DFT results

revTPSS gives tetragonal SrCa₃Ni₄C₄ (#121) a D(E) averaged from about 0.4 eV below to about 0.4 eV above EF of 0.436 states/eV per atom.
hybrid DFT (HSE06) gives tetragonal Na₂AsF₅ (#107) a theoretical band gap Eg of 6.55 eV.